DFT results

## TaN (I4₁md), ε_biax = -2% in the (001) plane
GLLB-SC results
calculated band gap: 0.86 eV
experiment: unstrained TaN (ε, hexagonal, P-62m): band gap = 0 eV (a metal, no gap)

## Bi₈Se₃S (P3m1)
PET-OMAD-S (machine-learned potential) results
shear modulus (Hill average): 14.02 GPa
Young's modulus (Hill average): 38.18 GPa
elastic constant C11: 65.88 GPa
elastic constant C12: 33.74 GPa
elastic constant C13: 38.05 GPa
elastic constant C33: 61.42 GPa

## TiMoN₂ (P6₃/mmc), at 16 GPa
SevenNet-l3i5 (machine-learned potential) results
remark: without LO-TO splitting
top optical phonon: 649 cm-1

## AlInGa₂O₆ (P3̄m1)
vdW-DF results
mean electron mass: 0.22 m_e

## TlPbI₃ (Cmcm)
r2SCAN meta-GGA results
lowest optical phonon at the zone centre (negative if imaginary): 12.11 cm⁻¹
mean electronic relative permittivity: 5.878
long-wavelength refractive index (mean over directions): 2.425

## Sn₂SSe (P4/mmm), at 2 GPa
DFT-LDA results
volume: 23.8 Å³/atom

## Sn₃Al (P4/mmm)
GGA-PBEsol results
density of states within about 0.2 eV of the Fermi level: 0.495 states/eV per atom

## CrMn₃O₈ (C2/m), uniaxially strained by +1.6% along [001]
GGA-PBE results
longest distance from Cr to its first shell of neighbours: 1.907 Å
mean transverse strain: -0.686 %

## HfSi₅C₅Sn (P3m1)
PET-OMat-S (machine-learned potential) results
elastic constant C44: 99.21 GPa
Poisson's ratio (Hill average): 0.186
longitudinal speed of sound in a polycrystal: 7.769 km/s
transverse speed of sound in a polycrystal: 4.827 km/s
elastic Debye temperature: 670.8 K

## K2TaNbO6 (P4/mmm)
GGA-PBE results
energy of formation: -2.61 eV/atom

## CdHgS2 (Cm)
PET-OMat-S (machine-learned potential) results
volume: 26.6 Å³/atom

## CsSbI4 (Cmmm)
r2SCAN meta-GGA results
mean electron mass: 0.59 m_e

## TiSiC₂ (Cm), ε_biax = -2.4% in the (001) plane
r2SCAN meta-GGA results
remark: doubtful
mean electron mass: 0.57 m_e

## SnSeTe, free-standing 2D crystal, +2.4% equibiaxial in-plane strain
MACE-MPA-0 (machine-learned potential) results
lowest optical phonon at the zone centre (negative if imaginary): 94.26 cm⁻¹

## WMoTe₄ (C2/m), uniaxially strained by -0.75% along [010]
rev-vdW-DF2 results
energy relative to the unstrained cell: 0.583 meV/atom
uniaxial stress, positive in tension: -0.943 GPa

## LaFeSi (P4/nmm), -1% uniaxial strain along [110]
GGA-PBEsol results
lowest optical phonon at the zone centre (negative if imaginary): 96.95 cm⁻¹